DFT results

Zr₃MoRu₂Si₃ (Amm2) / DFT (LDA) / calculated VBM–CBM gap: 0.0 eV